According to WC, cubic Ba2 Nb1 O6 Tl1 (Fm-3m, cubic) has a theoretical band gap E<sub>g</sub> of 2.32 eV.